Simulation summary

Hf0.257Zr0.743S2 [P-3m1], random alloy
functional: r²SCAN+rVV10
average Hf–S nearest-neighbor distance: 2.54 Å
average Zr–S nearest-neighbor distance: 2.56 Å